Compound; Space group; Functional; Result
NaInSeS; R3m; a calculation of effective masses (r²SCAN on HSE06's structure, without spin-orbit coupling); energy separation between the VBM and the opposite-spin valence band edge 0.00 eV
Ga8P6Se2S; C2221; a calculation of effective masses (r²SCAN on HSE06's structure, without spin-orbit coupling); energy separation between the VBM and the opposite-spin valence band edge 0.00 eV
AgCuZrS3; Pmma; a calculation of effective masses (r²SCAN on HSE06's structure, without spin-orbit coupling); "energy separation between the VBM and the opposite-spin valence band edge 0.00 eV; average effective mass of the heavier carrier (r2SCAN) 0.59 m0"
BaSrO2; R-3m; a calculation of effective masses (r²SCAN on HSE06's structure, without spin-orbit coupling); energy separation between the VBM and the opposite-spin valence band edge 0.00 eV
spinel ZnGa2O4; Fd-3m; a calculation of effective masses (r²SCAN on HSE06's structure, without spin-orbit coupling); energy separation between the VBM and the opposite-spin valence band edge 0.00 eV
In2O2(CO3); Cm; a calculation of effective masses (r²SCAN on HSE06's structure, without spin-orbit coupling); energy separation between the VBM and the opposite-spin valence band edge 0.00 eV
Ba2LuAsO6; Fm-3m; a calculation of effective masses (r²SCAN on HSE06's structure, without spin-orbit coupling); energy separation between the VBM and the opposite-spin valence band edge 0.00 eV
IrTe6Br3; R-3c; r²SCAN+D4; energy separation between the VBM and the opposite-spin valence band edge 0.00 eV
AuAlS3; Pmma; a calculation of effective masses (r²SCAN on HSE06+D3's structure, without spin-orbit coupling); energy separation between the VBM and the opposite-spin valence band edge 0.00 eV
SbAsOSe2; P21/c; r²SCAN+D4; energy separation between the VBM and the opposite-spin valence band edge 0.00 eV
CdZnSi2As4; I-4; a calculation of effective masses (r²SCAN on HSE06's structure, without spin-orbit coupling); "energy separation between the VBM and the opposite-spin valence band edge 0.00 eV; average effective mass of the heavier carrier (r2SCAN) 0.41 m0"